[PBEsol] Si: silicon with 1 C, 2 O and 2 H added, structure f24a30: net change in energy since the start = -6.72 eV